Calculated properties

crystal; case; method; remark; ε_vert(0→+1) − E_VBM(a-InGaZnO4) [eV]; E(q = +1, geometry of q = 0) − E(q = +1, relaxed geometry) [eV]; configuration-coordinate difference ΔQ between the +1 and 0 charge states [amu^½ Å]
H interstitial at the a-SiO2/a-InGaZnO4 interface, structural model 2; host a-InGaZnO4, depth from interface 2: 3.5 Å, bonded neighbors: 1 O at q = +1, 1 Ga and 1 In at q = -1; HSE06; "one site in one model; one charge is only metastable; a charge may be bound only by the small cell; its depth differs with its charge; this method missed its lab check; includes rebonding"; -0.05; 6.68; 14.8